Calculated properties

CoNiGeSi (Pmm2), +1.2% biaxial strain in the (010) plane by PET-OMat-S (machine-learned potential) (remark: doubtful: it relaxed to a cell whose proportions differ from the given one's by over 8%) → volume 12 Å³/atom
V3Co2NiSi3 (P3m1, No. 156) by LDA → density of states within about 0.2 eV of the Fermi energy 0.568 states/eV per atom, largest local spin magnetic moment μ_spin 0.000 μ_B
HfZr2SiO8 (Pmm2, No. 25) by PBE (remark: doubtful: it includes the strain energy of another functional's geometry) → formation enthalpy -2.9 eV/atom
KNaVF6 (F-43m, No. 216), +2% biaxial strain parallel to (001), zero out-of-plane strain by PBEsol → density of states within about 0.2 eV of the Fermi energy 0.825 states/eV per atom, DOS spin polarization near EF 100 %, largest local spin magnetic moment μ_spin 0.946 μ_B, E(ε) − E(0) 2.033 meV atom⁻¹, average in-plane normal stress (+ tensile, − compressive) 1.504 GPa
NiAu (P4/mmm), no spin by PBE (remark: doubtful) → density of states within about 0.4 eV of the Fermi energy 1.132 states/eV per atom
AlAs (aluminium arsenide) by PBE → total (electronic + ionic) dielectric constant 12 [measured: static permittivity 10.1 (zincblende, 298 K)]
SrCl2 (I41/amd) by PBEsol → total-energy difference E − E_Pnnm 14.02 meV atom⁻¹
Fe4Pd (R-3m) by MACE-MPA-0 (machine-learned potential) (remark: without LO-TO splitting) → highest optical phonon frequency at Γ 210 1/cm